Within rVV10+SOC, C32H22CuN8O4S4 [P1] (at 4 GPa) (remark: doubtful) is found to have a calculated band gap of 0.00 eV.
Within r2SCAN+SOC, Gd3O [P6_322] is found to have a calculated band gap of 0.00 eV.
Within DFT (PBEsol), Al5FeHf [P4/mmm] ((110) plane strained biaxially by -3.6%) is found to have a calculated band gap of 0.00 eV.
Ba4O5Pb [I4] (using the Sr4PbO5 cell parameters) was studied in DFT (LDA), where its calculated band gap equals 1.68 eV.
Within rVV10, C20H14N2 [P-1] (remark: doubtful: the cell isn't fully relaxed) is found to have a calculated band gap of 1.90 eV.
Co3NRh [Pm-3m] was studied in hybrid DFT (HSE06), where its calculated band gap equals 0.00 eV.
Within r2SCAN0, Sr2CaBr6 [C2/m] (+1.5% uniaxial strain along [001], other dimensions held) is found to have a calculated band gap of 6.49 eV.
ordered ZnSn0.5Si0.5As2 [Ama2] was studied in DFT (PBEsol), where its calculated band gap equals 0.00 eV.
Within LAK, Ca2TiRh3 [R-3m] is found to have a calculated band gap of 0.00 eV.
Within hybrid DFT (HSE06), Cd2Cu2MgO5 [Cm] (remark: not the ground state; doubtful) is found to have a calculated band gap of 1.69 eV.
Within hybrid DFT (HSE06), Ru3IrNiAl5 [P4mm] is found to have a calculated band gap of 0.00 eV.
Co3SiU2 [P6_3/mmc] ((0001) plane strained biaxially by +2.4%) was studied in DFT (PBEsol), where its calculated band gap equals 0.00 eV.
Within MS-PBEl, A15 Nb3Sn [Pm-3n] (+2.4% axial strain along [001] at fixed cross-section) is found to have a calculated band gap of 0.00 eV. Experiment gives unstrained Nb3Sn (A15, Pm-3n) a band gap of 0 eV (a metal, no gap).
Within DFT (PBEsol), AgInSe2 [R-3m] (ε_[11-20] = -1%, uniaxial) is found to have a calculated band gap of 0.00 eV. In the lab, unstrained AgInSe2 (chalcopyrite, I-42d) shows a band gap of 1.24 eV.
Within hybrid DFT (HSE06), Au7Co [Fm-3m] (remark: not the ground state) is found to have a calculated band gap of 0.00 eV.
CoIr4Zn [P4/mmm] (using the CoPt4Zn cell parameters) was studied in hybrid DFT (HSE06), where its calculated band gap equals 0.00 eV.
Within hybrid DFT (HSE06), BaSbH [P1] (+3% biaxial strain in the (010) plane) is found to have a calculated band gap of 0.90 eV.
Within MN15-L, Hf3SSeTe4 [P3m1] is found to have a calculated band gap of 0.00 eV.
AgC4N3 [Ima2] (at 2 GPa) was studied in HSE06+D3(BJ), where its calculated band gap equals 4.57 eV.
Within rev-vdW-DF2, Br3I [P-1] (at 4 GPa) is found to have a calculated band gap of 0.60 eV.
CuGe2MnSr [C2] was studied in PBEsol+DMFT (remark: not the ground state), where its calculated band gap equals 0.00 eV.
Bi2O2Se3Sr2 [C2/m] (at 6 GPa) was studied in DFT (r2SCAN), where its calculated band gap equals 1.12 eV.
Hf5N8Sn [F-43m] was studied in DFT (LDA), where its calculated band gap equals 0.83 eV.
Within hybrid DFT (HSE06), AlMnPt2 [Cmmm] ((010) plane strained biaxially by +1%) (remark: not the ground state) is found to have a calculated band gap of 0.00 eV.
Within HSE03, BiCdGaTe [R3m] is found to have a calculated band gap of 0.00 eV.
MnO6PbW [P312] (up-up-down-down magnetic structure) was studied in HSE12s, where its calculated band gap equals 1.93 eV.
ordered Zr0.5Ti0.5FeIrIn [P-4m2] was studied in DFT (PBEsol), where its calculated band gap equals 0.00 eV.
Cu4B4TeSSe6 [P1] was studied in hybrid DFT (HSE06), where its calculated band gap equals 2.24 eV.
Au3InSb2 [Cmcm] (ε_[100] = -1%, uniaxial) was studied in N12, where its calculated band gap equals 0.00 eV.
Au4Cu3Fe [Pmmm] was studied in DFT (r2SCAN), where its calculated band gap equals 0.00 eV.
LaCo6As2 [P4/mmm] was studied in DFT (r2SCAN), where its calculated band gap equals 0.00 eV.
Within GLLB-SC, BaHfO8Sb2 [C2/m] ((001) biaxial strain, ε∥ = +1.5%, ε⊥ = 0) is found to have a calculated band gap of 5.40 eV.